{"compound": "Ir", "space_group": "Fm3̄m", "system": "solute Ru on the (111) surface, vicinal (332) face without reconstruction, 12.5 Å terraces separated by close-packed B ledges (triangular microfacets), one Ru solute per 8.1 Å of ledge, replacing an outermost-layer Ir atom at the foot of the ledge", "method": "r2SCAN+rVV10 on rescaled PBEsol geometries", "remark": "relaxed with another moment than this method's; a lower electronic state may be missing", "local magnetic moment on Ru [Bohr magnetons]": 0.0}